DFT results

crystal & space group & system & functional & calculated band-gap energy [eV] \\
\hline
hexagonal Cr₂SbTe & P6̄m2 & +2.4% (0001) biaxial strain & r2SCAN+rVV10 & 0.00 \\
rhombohedral ordered CoGe₀.₂₅Si₀.₇₅ & R3 & +1% uniaxial deformation along [0001] & PBE & 0.00 \\